Computed values

Crystal, Space group, Method, Elastic stiffness constant C44 [GPa], Isotropic Poisson ratio (VRH), Polycrystalline P-wave velocity [km s⁻¹], S-wave velocity of the polycrystalline material [km s⁻¹], Elastic Debye temperature θD [K]
NbNiSi, "F-43m, #216", r²SCAN, 83.34, 0.317, 6.653, 3.442, 465.6